First-principles data

crystal & symmetry & functional & computed VBM–CBM gap [eV] \\
\hline
AlSiTc & P4/nmm & DFT-r2SCAN & 0.74 \\